Simulation summary

With MACE-MPA-0 (machine-learned potential), we obtain for WMo₂N₃ (P3̄m1) an E_f of -0.34 eV per atom.

Calculations on MoSiC2 (P-4m2) with AM05 yield an E_f of 0.44 eV per atom.